Within r2SCAN, Cl on the O site in yttrium oxide (Y3O) (R-3c, no. 167) (sublattice concentration 1/8) is found to have a DOS within ~0.4 eV of E_F of 1.010 states/eV per atom. Within HISS, neutral Pt on the Sc site (15-fold site) in scandium platinum carbide (Sc3PtC) (Imma, no. 74) (periodic cell with 30 atoms) is found to have a DOS within ~0.4 eV of E_F of 0.428 states/eV per atom. The neutral C interstitial in Ba2Pd6SiP (R-3m, no. 166) (periodic cell with 30 atoms) was studied in r2SCAN, where its DOS within ~0.4 eV of E_F equals 0.320 states/eV per atom. Within HISS+SOC, a neutral S vacancy defect (next to 3 Nb) in PtNb2S4Se2 (C2/m, no. 12) (periodic cell with 27 atoms) is found to have a DOS within ~0.4 eV of E_F of 0.175 states/eV per atom.